formula	space group	system	method	remark	result
CuPd3Y4	Pmm2	neutral yttrium monovacancy (V(Y)) (next to 2 Cu and 5 Pd), 32 atoms per supercell, pure elements as reference	PET-MAD-S 1.6 (machine-learned potential)	-	formation energy E_f 2.97 eV
PdZn5	Amm2	(010) surface, 8.4 Å film	DFT-r2SCAN	-	DOS near EF (about ±0.2 eV) 0.298 states/eV per atom
BaMgSi(010) surface	Pnma	slab thickness = 11.9 Å	HISS+SOC	-	computed minimum direct band gap 0.502 eV
B4Ta3	Immm	iron substitutional on tantalum (Fe(Ta)) (7-fold site), sublattice concentration 1/15	HISS	-	DOS near EF (about ±0.4 eV) 0.189 states/eV per atom; spin polarisation near the Fermi level -8.81 %; net spin magnetisation per cell 3.525 μ_B; highest spin moment of any atom 3.262 μ_B
BP3Ta8	P422	-	DFT-r2SCAN	-	DOS near EF (about ±0.4 eV) 0.492 states/eV per atom; formation energy referenced to the I4/mcm phases of Ta2B and Ta2P -24.24 meV atom⁻¹
BCMo2Ta	Pmc21	-	DFT (LDA)	doubtful: it includes the strain energy of another functional's geometry	formation energy per atom -0.13 eV per atom
AlCaZn3(100) surface	I4mm	slab thickness = 10.4 Å	r2SCAN+D3(BJ)	-	surface energy 1.25 J/m^2
BiNa2Rb	Fm-3m	-	TASK	-	computed minimum direct band gap 1.927 eV
In3N8Sc3Y2	Cmm2	neutral nitrogen monovacancy (V(N)) (next to 3 In, 1 Sc and 2 Y), 32 atoms per supercell, pure elements as reference	DFT-PBEsol	-	formation energy E_f 2.01 eV
Al2GaRu12	I4/m	-	DFT-r2SCAN	-	theoretical density 10.80 g/cm³; average nearest-neighbour interatomic distance 2.646 angstrom; a 6.022 angstrom; c-axis lattice parameter 11.33 angstrom; mean interatomic distance between gallium and its 12 nearest neighbouring atoms 2.702 angstrom; mean interatomic distance between aluminum and its 12 nearest neighbouring atoms 2.691 angstrom
1T-PtSe2	P-3m1	Pb substituting for Pt, 1 in 9	PET-OMat-S (machine-learned potential)	doubtful: it includes the strain energy of another functional's geometry	substitutional energy 1.17 eV
Ag2BiK4Sb	Amm2	-	DFT-r2SCAN	-	theoretical density 4.168 g/cm³; average nearest-neighbour interatomic distance 3.160 angstrom; a 6.315 angstrom; b 10.57 angstrom; c-axis lattice parameter 8.390 angstrom; mean interatomic distance between silver and its 3 nearest neighbouring atoms 2.870 angstrom